Calculated properties

| Formula | Symmetry | System | Method | Remark | Result |
|---|---|---|---|---|---|
| GaLuNb$_2$O$_8$ | No. 8 | - | HSE06 | doubtful: it includes the strain energy of another functional's geometry | GaNbO$_4$–LuNbO$_4$ mixing energy (C2/m endmembers as reference) 42.81 meV/atom |
| B$_2$Ba$_2$CdO$_6$ | No. 12 | +1% uniaxial strain along [010] | PET-OMat-S (machine-learned potential) | - | volume per atom 14.4 Å³ per atom |
| AgKO$_2$ | No. 12 | - | PBEsol | - | static dielectric constant ε$_0$ 8.1 |
| CaCuP | No. 194 | - | AM05 | without LO-TO splitting | highest optical phonon frequency at Γ 316 cm⁻¹ |
| Mg3TiRh4 | P4/mmm | - | r2SCAN+D3(BJ)-ATM | - | volume per atom 14.5 Å³ per atom |
| orthorhombic BaSi$_2$ | - | +1.6% biaxial strain in the (010) plane, other dimensions held | r²SCAN | - | nearest-neighbor distance averaged over all atoms 2.747 Å; minimum first-shell coordination distance d$_{min}$ of Si 2.394 Å; longest center-to-vertex distance in the Si coordination polyhedron 2.416 Å |
| L12 FePd$_3$ | - | +3% biaxial strain in the (110) plane | MEAM (force field) | - | lowest q = 0 optical phonon frequency ν$_{opt}$ (minus sign if imaginary) 103.9 cm⁻¹ |
| HfN$_2$Nb | No. 164 | - | PBEsol | - | K$_0$ 307 GPa |